## Li2YLuPt2Ge2 (space group P-4m2)
vdW-DF2 results
theoretical band gap: 0.26 eV

## V3Ni4Si4 (space group Immm), gallium dopant on a silicon site (8-fold site), 1 out of 12
BLYP results
density of states within about 0.4 eV of the Fermi level: 0.861 states/eV per atom
spin polarisation near the Fermi level: 8.61 %
net spin moment of the cell: 3.964 μB
largest spin moment on one atom: 0.553 μB

## Ni2GaS3 (space group Cc), (010) slab, 5.4 Å thick
hybrid DFT (HSE06) results
theoretical band gap: 0.00 eV

## TaCo5 (space group Cmmm), (100) surface, 7.1 Å film
DFT (LDA) results
theoretical band gap: 0.00 eV

## Ag3Cu2Al3 (space group P3m1), neutral copper vacancy (next to 3 Al and 9 Cu), 32 atoms/cell
DFT-PBEsol results
density of states within about 0.4 eV of the Fermi level: 0.304 states/eV per atom

## SmCu2Sn2 (space group P4/nmm)
DFT-PBEsol results
volume: 20.6 Å³ per atom

## ordered In0.8Ga0.2Te (space group Immm)
r2SCAN+SOC results
remark: doubtful
density of states within about 0.2 eV of the Fermi level: 0.446 states/eV per atom

## BaAuIn2Ge (space group Fmm2)
PET-OMat-S (machine-learned potential) results
volume: 26.7 Å³ per atom